Computed values

compound; space group; case; method; remark; result
PdSi; Pnma; 0.2 at.% excess Pd; PBEsol + dilute-defect thermodynamics; the same calculation in r2SCAN missed its lab check on diffusion in compounds; "Q_eff (E_f + Em) for diffusion via Si vacancies, ∥ a, 300 °C 1.40 eV; effective diffusion activation energy Ea at 300 °C, Pd self-interstitial mechanism, a direction, sum of formation and migration energies 2.82 eV"
Zn at the Σ9 (114)[1-10] symmetric tilt grain boundary in bcc Mo; -; substituting for Mo, 2.37 solute atoms per nm²; PBEsol + Landauer transport; "the same calculation in r2SCAN missed its lab check on pure metals' clean boundaries; may not be converged"; "excess specific resistance relative to the clean boundary -0.034 fΩ m²; area-normalized resistance 0.805 fΩ m²; mean electron reflectance 50.5 %; conductance per area from the Landauer formula 0.6273 ×10¹⁵ S/m²"
amorphous Ga-Zn-O with Ga:Zn = 1:1; -; "Zn atom (neighbours O at 1.89, 1.93, 1.97 and 2.03 Å; nearest metal Zn at 2.96 Å; 5.11 Å from the defect) at an O vacancy holding one H (charge 0; as H on metal; the missing O was bonded to 2 Ga and 1 Zn; nearest metals Ga at 1.9 Å, Ga at 1.9 Å, Zn at 2.0 Å, Ga at 3.6 Å and Ga at 3.6 Å)"; LAK on r2SCAN geometries; "a learned potential made the glass; it may ionize in a larger cell; this form is never the stable one in HSE06"; "integrated s spin density within the atom's PAW sphere 0.003 electrons; p spin population ρp inside the atom's PAW sphere 0.004 electrons; on-site d spin population (PAW sphere) 0.004 electrons"
the transition state of the gas-phase ligand exchange SiH(CH3)3 + Si2H6 → SiH2(CH3)2 + CH3SiH2SiH3; -; singlet path; ωB97X-D3(BJ); -; "Si-C distance (breaking bond) 2.14 angstrom; Mayer bond order of the scissile silicon–carbon bond 0.56; Si-H distance (breaking bond) 1.67 angstrom; Mayer bond order of the scissile silicon–hydrogen bond 0.45; forming Si–H bond length 1.72 angstrom; MBO(Si···H) for the bond being formed 0.41"
amorphous Ru50Zr50 with one Zr atom replaced by Rh; -; arithmetic mean over sites; r²SCAN; "not checked against measurements; a learned potential made the glass; some hops end in hardly any well; only 1 site gave a value; sites were chosen for an easy hop of the host's atom"; energy barrier for hopping into an adjacent Zr vacancy 0.39 eV
amorphous HfO2 surface at a coverage of 6.7 OH per nm²; -; C atom (bonded to H and 2 N) of intact adsorbed imidazole, surface coverage 0.84 nm⁻²; r2SCAN ΔSCF on r2SCAN+rVV10 geometries; "not checked against measurements; one small patch, and a learned potential made the glass"; "core-level C 1s binding-energy shift (relative to C bonded to H and 2 N in gaseous imidazole) -0.74 eV; initial-state part of the C 1s shift (relative to C bonded to H and 2 N in gaseous imidazole) 0.69 eV; final-state (screening) part of the C 1s shift (relative to C bonded to H and 2 N in gaseous imidazole) -1.43 eV"
glassy InGaZnO4; -; "In atom (bonded to 6 O; 3.15 Å from the defect) at interstitial H (charge +1; as a hydroxyl; nearest metals Ga at 2.4 Å, Zn at 2.5 Å, Zn at 2.7 Å, Zn at 2.8 Å and Ga at 3.0 Å)"; r²SCAN; "not checked against measurements; a learned potential made the glass; without the cell's charged background, about 0.2 eV higher per unit of positive charge; with the core hole its sign may differ"; "initial-state In 1s core-level binding energy shift relative to the In average in the defect-free film 0.28 eV; initial-state chemical shift of the In 1s XPS binding energy from the same atom's defect-free value 0.09 eV"
free-standing Hf0.5Zr0.5O2 slab (parent phase: polar orthorhombic Pca21, orientation: (101), cation layers: 8); -; P along c, Hf and Zr ordered on alternate planes, F substituted for 2 O per 37 Å² on each face, 2 F per O removed; LDA on r2SCAN+rVV10 geometries; not checked against measurements; energy of the parent bulk crystal relative to the bulk monoclinic (P21/c) phase 43.3 meV per cation
clean hexagonal La2O3(0001); -; "Cl atom (in Cl3Hf; bonded to Hf) of the adsorbed product of the step HfCl4 → HfCl3* + Cl*, surface coverage 0.83 nm⁻²"; PBEsol ΔSCF on r2SCAN+rVV10 geometries; "its lab check passed, but had no case like this; the product may have lower forms; a little less sure, as it converged slowly"; Cl 2p3/2 core ionization energy (relative to the vacuum level of the surface with no adsorbate, calibrated using one experimental peak) 202.72 eV
reaction Ir(CH2CHCHCH2)Cp(g) + 47/2 H2O2(g) → Ir(s) + 9 CO2(g) + 29 H2O(g); -; -; optB88-vdW//rev-vdW-DF2; this method missed its lab check, putting depositions too far uphill; "ΔE_rxn (electronic) -74.34 eV; ΔG_rxn (200 °C, each gas at 1 bar) -83.43 eV; ΔG_rxn (300 °C, each gas at 1 bar) -85.24 eV; ΔG_rxn (400 °C, each gas at 1 bar) -86.99 eV"
gas-phase ion-pair formation e⁻ + HfCl2(OMe)2 → HfCl2(OMe)⁺ + OCH3⁻ + e⁻; -; -; r2SCAN-D4//ωB97X-D3(BJ); not checked against measurements; reaction threshold energy from thermochemistry at 0 K 10.79 eV
non-crystalline In–Ga–Zn oxide with [In]:[Ga]:[Zn] = 1:1:2; -; "O atom (neighbours Zn at 2.01 Å (which has 4 O), Zn at 2.07 Å (4 O), In at 2.10 Å (4 O), In at 2.11 Å (5 O); 3.06 Å from the defect) at an O vacancy (charge +1; the missing O was bonded to 1 In and 3 Zn; nearest metals Zn at 1.9 Å, In at 1.9 Å, Zn at 2.3 Å, Zn at 2.5 Å and Zn at 3.5 Å)"; LAK on r2SCAN geometries; "a learned potential made the glass; this form is never the stable one in HSE06"; "integrated s spin density within the atom's PAW sphere 0.006 electrons; p spin population ρp inside the atom's PAW sphere 0.075 electrons"
non-crystalline In–Ga–Zn oxide with [In]:[Ga]:[Zn] = 1:1:4; -; "Zn atom (bonded to 4 O and 1 H; to 5 O without the defect; 2.21 Å from the defect) at an O vacancy holding two H (charge 0; as two H on metals; the missing O was bonded to 2 Ga and 1 Zn; nearest metals Zn at 1.9 Å, Ga at 1.9 Å, Ga at 2.1 Å, Ga at 3.0 Å and Ga at 3.1 Å)"; r²SCAN; "not checked against measurements; a learned potential made the glass; includes a lasting rearrangement of the glass; with the core hole its sign may differ"; "initial-state Zn 1s core-level binding energy shift relative to the Zn average in the defect-free film 0.28 eV; initial-state chemical shift of the Zn 1s XPS binding energy from the same atom's defect-free value 0.18 eV"
a-SiO2 with a surface OH coverage of 4.1 per nm²; -; "reaction O-H* + Ru(EtCp)2 → O-Ru(EtCp)* + EtCpH (Ru(EtCp)2 = bis(ethylcyclopentadienyl)ruthenium) at a full inhibitor layer of benzotriazole (bound by benzotriazole + OH* → C6H4N3* + H2O; 2.1 per nm²), cell footprint 1.45 nm², gas pressure set to 10 Pa"; transition-state theory on ωB97M-V//r2SCAN+rVV10; "not checked against measurements; an unconfirmed saddle; one patch of a glass that a learned potential made; the separated products may be too high; the slab has a lower form; with estimated vibrations"; "common logarithm of the net per-site reaction rate in s⁻¹ at 150 °C, competition from other reactions ignored -23.0; common logarithm of the net per-site reaction rate in s⁻¹ at 250 °C, competition from other reactions ignored -19.2; common logarithm of the net per-site reaction rate in s⁻¹ at 350 °C, competition from other reactions ignored -16.6"
W(110)-(2×1)-O (0.5 ML, threefold hollow sites); -; reaction MoF6 → MoF5* + F*, supercell area of 1.13 nm²; r2SCAN+rVV10; -; "Bader atomic charge of the W atom taking part in the reaction, at the transition state 0.48 e; Bader atomic charge of the Mo atom taking part in the reaction, at the transition state 2.29 e; Bader atomic charge of the F atom taking part in the reaction, at the transition state -0.72 e"
amorphous Ga-Zn-O with Ga:Zn = 1:2; -; "O atom (bonded to 1 Ga and 2 Zn; 3.07 Å from the defect) at interstitial H (charge +1; as a hydroxyl; nearest metals Ga at 2.4 Å, Zn at 2.5 Å, Zn at 2.6 Å, Ga at 2.8 Å and Zn at 3.1 Å)"; r²SCAN; "not checked against measurements; a learned potential made the glass; without the cell's charged background, about 0.2 eV higher per unit of positive charge; with the core hole its sign may differ"; "initial-state O 1s core-level binding energy shift relative to the O average in the defect-free film 0.02 eV; initial-state chemical shift of the O 1s XPS binding energy from the same atom's defect-free value 0.10 eV"
CH2CCH* dissociation into CH2C* and CH* on the Al/Sc-terminated Al3Sc(111) surface; -; -; r2SCAN+rVV10//rev-vdW-DF2; the same calculation in rev-vdW-DF2 missed its lab check; barrier height from the adsorbed reactant to the transition state 1.00 eV
LaPt2B2C; I4/mmm, #139; crystal structure from r2SCAN; PBEsol + Boltzmann transport with a constant mean free path; the same calculation in r2SCAN missed its lab check; "initial slope dρ_H/dB of the ordinary Hall resistivity for B ∥ a at 295 K (negative if electron-like) -2.19 ×10⁻¹⁰ m³/C; ordinary Hall coefficient R0 in the low-field limit (T = 295 K, H ∥ c, negative for electrons) -3.49 ×10⁻¹⁰ m³/C; orientationally averaged weak-field ordinary Hall coefficient at 295 K -2.63 ×10⁻¹⁰ m³/C"
the gas-phase dissociation SO → S + O; -; -; r2SCAN-D4//ωB97X-D3(BJ); not checked against measurements; bond dissociation energy at 0 K 5.65 eV
Σ9 (221)[1-10] symmetric tilt grain boundary in CsCl-type IrAl; -; -; r²SCAN; not checked against measurements; ideal work of separation 3.36 J/m^2
(Be, Ti)-codoped w-GaN with Be on 12.5% and Ti on 12.5% of cation sites; -; fully relaxed Ga36Be6Ti6N48 supercell, one special quasi-random structure; HSE06; not checked against measurements; thickness-extensional coupling factor squared, k_t² 2.4 %
rutile TiO2; -; (111) film at -1% biaxial strain, space group C2/m, the ideal rutile cell's axes a ≤ b, single domain at 0 K and fixed strain; PBEsol; "the same calculation in r2SCAN+rVV10 missed its lab check; functionals disagree over twofold along one direction; its symmetry isn't settled; undoped rutile TiO2 comes out much too soft"; "lowest principal value of the static dielectric constant κ 188; intermediate principal static dielectric constant 272; largest principal zero-frequency dielectric constant 710"
the gas-phase dissociative electron attachment e⁻ + SnFI3 → SnFI2⁻ + I; -; -; PBE0-D3(BJ)//ωB97X-D3(BJ); not checked against measurements; reaction threshold energy from thermochemistry at 0 K -1.53 eV
2H-AlN; -; (H_i–C_N) defect complex, charge +1, spin 1/2, about Cs symmetry, nucleus: N with 4 Al at 1.85 to 1.92 Å, 3.09 Å from the atom with the most spin, mean of 2 alike; r2SCAN on HSE06 geometries; -; "quadrupolar coupling constant CQ for nitrogen-14 0.27 MHz; site spin magnetisation (Voronoi-cell integration) 0.048 electrons"